compound, symmetry, case, method, remark, result
bcc niobium metal, -, "Ba_Nb center, 6.25% Ba", DFT (r2SCAN), -, density of states within about 0.4 eV of the Fermi level 1.254 states/eV per atom
Sc6ZnIn, P4/mmm, "neutral In vacancy, 32-atom cell", DFT (r2SCAN), -, density of states within about 0.4 eV of the Fermi level 1.405 states/eV per atom
monoclinic Sc3Cu6Ga5, "C2/m, No. 12", "neutral V_Sc center (12-fold site), 28-atom cell", hybrid DFT (HSE06), -, density of states within about 0.4 eV of the Fermi level 0.365 states/eV per atom
tetragonal CrPt6In, "P4/mmm, No. 123", "Cu_Cr center, 1 in 4", DFT-PBEsol, -, density of states within about 0.4 eV of the Fermi level 0.895 states/eV per atom; spin polarisation near the Fermi level 32.05 %; largest spin moment on one atom 2.374 μB
orthorhombic Sn8C4AsPSe2, "Imm2, No. 44", -, DFT-PBEsol, -, density of states within about 0.4 eV of the Fermi level 0.252 states/eV per atom; energy of mixing from Sn4C2AsSe and Sn4C2PSe in the P-6m2 structure 2.957 meV/atom
1T-silicon ditelluride, "P-3m1, No. 164", "Nb_Si center, 1 in 18", r2SCAN+D3(BJ), doubtful, density of states within about 0.4 eV of the Fermi level 0.363 states/eV per atom
Sc8As3SeS4, R-3m, "Te substituting for S (site 1 of 2), 1 in 8", DFT-PBEsol, -, density of states within about 0.4 eV of the Fermi level 0.434 states/eV per atom
tetragonal TiPd2, "I4/mmm, No. 139", "Au_Pd center, 1 in 18", optPBE-vdW, -, density of states within about 0.4 eV of the Fermi level 0.647 states/eV per atom
tetragonal Ta2Ru5Co, "P4/mmm, No. 123", "neutral V_Ta center (next to 4 Co and 8 Ru), 32-atom cell", DFT-PBEsol, -, density of states within about 0.4 eV of the Fermi level 1.234 states/eV per atom; net spin moment of the cell 0.000 μB; largest spin moment on one atom 0.000 μB
α-NbPd3, -, -, HSE12s, -, density of states within about 0.4 eV of the Fermi level 0.373 states/eV per atom
rhombohedral MnFe4, "R-3m, No. 166", -, DFT-PBEsol, -, density of states within about 0.4 eV of the Fermi level 1.132 states/eV per atom; spin polarisation near the Fermi level 42.10 %; largest spin moment on one atom 2.066 μB
monoclinic W3ReS2Se6, "Pm, No. 6", "neutral V_W center (site 1 of 3), 24-atom cell", HISS, -, density of states within about 0.4 eV of the Fermi level 0.316 states/eV per atom
orthorhombic Ta3Nb3As2P4, "Imm2, No. 44", -, hybrid DFT (HSE06), -, density of states within about 0.4 eV of the Fermi level 0.132 states/eV per atom
hexagonal Nb3S4, "P63/m, No. 176", "Br_S center (6-fold site), 1 in 16", hybrid DFT (HSE06), -, density of states within about 0.4 eV of the Fermi level 0.298 states/eV per atom
cubic Mo3Ir, "Pm-3n, No. 223", "Pb_Ir center, 1 in 8", DFT (r2SCAN), -, density of states within about 0.4 eV of the Fermi level 0.990 states/eV per atom
LaCr4Al8, C2/m, -, DFT (r2SCAN), -, density of states within about 0.4 eV of the Fermi level 0.552 states/eV per atom; spin polarisation near the Fermi level -9.53 %; largest spin moment on one atom 1.206 μB